DFT results

MgIn2Ga9 (space group P4/mmm), neutral Ga vacancy (site 1 of 4), 24-atom cell | HSE | DOS near E_F (about ±0.4 eV): 0.346 states/eV per atom
CoIrSi4 (space group P4/mmm), Pt substituting for Ir, 1 in 4 | BLYP | DOS near E_F (about ±0.4 eV): 0.299 states/eV per atom
NbPd12Al3 (space group P4/mmm) | LAK | DOS near E_F (about ±0.4 eV): 0.510 states/eV per atom
Ge₃Si₆C (space group No. 44), neutral carbon on the germanium site (site 2 of 3), 50 atoms per supercell | BEEF-vdW | DOS near E_F (about ±0.4 eV): 0.056 states/eV per atom
Zn₆CuRuCa₂ (space group No. 12) | r2SCAN+SOC | DOS near E_F (about ±0.4 eV): 0.399 states/eV per atom
Sn₃Pt₂ (space group No. 194), rhodium substituting for tin (6-fold site), doped with 5.56% rhodium | HSE | DOS near E_F (about ±0.4 eV): 0.309 states/eV per atom
Fe3Co2Si3 (space group Cmmm) | r²SCAN | DOS near E_F (about ±0.4 eV): 0.407 states/eV per atom | near-E_F spin polarization: 50.31 % | largest on-site spin moment: 2.916 μ_B | orbital magnetic moment of the most magnetic element: 0.017 μ_B
RhV (space group No. 123) | DFT-LDA | DOS near E_F (about ±0.4 eV): 1.117 states/eV per atom
211 MAX phase AlNb₂C, mercury substituting for aluminum, 1/8 substitution | mBEEF | DOS near E_F (about ±0.4 eV): 0.379 states/eV per atom
delafossite CoPdO₂, yttrium substituting for palladium, 1/7 substitution | optB88-vdW | DOS near E_F (about ±0.4 eV): 0.265 states/eV per atom
In₆Pd (space group No. 123), neutral indium self-interstitial, 28 atoms per supercell | r2SCAN+D3(BJ)-ATM+SOC | DOS near E_F (about ±0.4 eV): 0.427 states/eV per atom
Ir₅Mg₂B₂Ge (space group No. 127) | r2SCAN+SOC | DOS near E_F (about ±0.4 eV): 0.153 states/eV per atom
PtCo₅MoTa (space group No. 1) | GGA-PBEsol | DOS near E_F (about ±0.4 eV): 0.837 states/eV per atom | near-E_F spin polarization: -9.20 % | largest on-site spin moment: 0.524 μ_B
Sn₂In₂Cu (space group No. 15), neutral copper vacancy, 30 atoms per supercell | HISS | DOS near E_F (about ±0.4 eV): 0.365 states/eV per atom
L12 TiPt3 (space group Pm-3m) | r2SCAN+SOC | DOS near E_F (about ±0.4 eV): 0.663 states/eV per atom
Al₂Pd₂Mg (space group No. 2) | GGA-PBEsol | DOS near E_F (about ±0.4 eV): 0.364 states/eV per atom